DFT (PBEsol) run on CrCo3 in Pmmn, in the CrRu3 lattice (remark: doubtful) finished: DOS near EF (about ±0.2 eV) = 1.129 states/eV per atom, spin polarisation near the Fermi level = -44.44 %, G_Hill = 68.40 GPa, aggregate Young's modulus Y (VRH) = 126.0 GPa, largest local magnetic moment (spin contribution) = 2.544 Bohr magnetons, VRH Poisson's ratio = -0.079
DFT (PBEsol) run on Ti5Mo4 in P-3m1 finished: DOS near EF (about ±0.2 eV) = 1.221 states/eV per atom, G_Hill = 46.00 GPa, aggregate Young's modulus Y (VRH) = 126.4 GPa, elastic stiffness c11 = 232.7 GPa, elastic stiffness c12 = 133.9 GPa, elastic stiffness c13 = 127.3 GPa
r2SCAN+D3(BJ)-ATM run on Ca6In2O in Fm-3m finished: DOS near EF (about ±0.2 eV) = 1.004 states/eV per atom
hybrid DFT (HSE06) run on NbRu5Al4 in P4/mmm finished: DOS near EF (about ±0.2 eV) = 0.405 states/eV per atom, G_Hill = 126.3 GPa, aggregate Young's modulus Y (VRH) = 320.6 GPa, elastic stiffness c11 = 418.2 GPa, elastic stiffness c12 = 145.3 GPa, elastic stiffness c13 = 135.6 GPa
AM05 run on TiTa5Al2 in P-4m2 finished: DOS near EF (about ±0.2 eV) = 1.384 states/eV per atom
DFT (LDA) run on SnP in R-3m finished: DOS near EF (about ±0.2 eV) = 0.095 states/eV per atom
MN12-SX run on SeTe in C2/m, -2% biaxial strain in the (001) plane finished: DOS near EF (about ±0.2 eV) = 0.196 states/eV per atom, Fermi velocity averaged over the Fermi surface = 8.819 10⁵ m/s
DFT (PBEsol) run on SrCoNi4 in P-6m2, in the SrPtNi4 lattice finished: DOS near EF (about ±0.2 eV) = 1.490 states/eV per atom, spin polarisation near the Fermi level = -75.90 %, largest local magnetic moment (spin contribution) = 1.724 Bohr magnetons
DFT (LDA) run on PtPdPb4 in P4/mmm finished: DOS near EF (about ±0.2 eV) = 0.537 states/eV per atom
DFT (PBEsol) run on Ti5Pb in Cmmm, +1% biaxial strain in the (001) plane finished: DOS near EF (about ±0.2 eV) = 1.244 states/eV per atom, E_strained − E_unstrained = 0.962 meV/atom, average in-plane stress (σxx + σyy)/2 (tensile > 0) = 1.058 GPa
DFT (PBEsol) run on Mn3Ge in Pm-3n finished: DOS near EF (about ±0.2 eV) = 1.499 states/eV per atom, spin polarisation near the Fermi level = 42.26 %, largest local magnetic moment (spin contribution) = 0.673 Bohr magnetons; vs measured: Mn3Ge (hexagonal, P63/mmc): ordered moment = 2 μB (for Mn, neutron diffraction)
r2SCAN+D3(BJ) run on Mg5Zr4 in I4/mmm, (110)-plane biaxial strain: -1% finished: DOS near EF (about ±0.2 eV) = 0.610 states/eV per atom, E_strained − E_unstrained = 1.391 meV/atom, average in-plane stress (σxx + σyy)/2 (tensile > 0) = -0.997 GPa
TPSS run on TiNb4C4 in I4/m, ε_[110] = -1%, uniaxial finished: DOS near EF (about ±0.2 eV) = 0.462 states/eV per atom
DFT (LDA) run on Ag3AsSe4 in P-43m (remark: doubtful) finished: DOS near EF (about ±0.2 eV) = 0.476 states/eV per atom
SG4 run on Ni4Sn3In in Cm finished: DOS near EF (about ±0.2 eV) = 0.493 states/eV per atom
DFT (LDA) run on NbIrCuAl5 in P3m1 finished: DOS near EF (about ±0.2 eV) = 0.464 states/eV per atom